Calculated properties

formula & space group & case & method & result \\
\hline
tetragonal NbAlSr2O6 & #123 & (100)-plane biaxial strain: -3%, cell clamped out of plane & r²SCAN & strain energy per atom 32.44 meV per atom; average in-plane normal stress (+ tensile, − compressive) -15.63 GPa \\
hexagonal ScBa6Na & #187 & - & PBE & a 8.443 Å; unit cell dimension c 6.875 Å; theoretical density 3.490 g/cm^3; mean distance to the closest neighbouring atom 4.138 Å \\
tetragonal AlLaBaO4 & #107 & - & PBEsol & Debye temperature (elastic) 463.9 K \\
monoclinic MoTa2C3 & #12 & - & r²SCAN & average DOS within approximately ±0.4 eV of the Fermi level 0.385 states/eV per atom \\